Simulation summary

tetragonal BaC2 (#139), on the lattice of CaC2 | DFT-PBEsol | mean Fermi speed: 3.229 10⁵ m/s